Calculated properties

Q: What does r²SCAN linear response give for Li2FeTiO4 [Cm]?
A: The magnon band width W_mag (linear-response method) is 53 meV, the θCW (linear response) is -376 K and the magnon velocity vm calculated by the linear-response method is 26.0 km s⁻¹.